Computed values

At the PBEsol on r²SCAN+rVV10 cells level, organosilicate glass (SiCOH) with one methyl group to three Si (remark: the glass is a bond-switching model) shows a theoretical E<sub>g</sub> (tail states included) of 5.68 eV.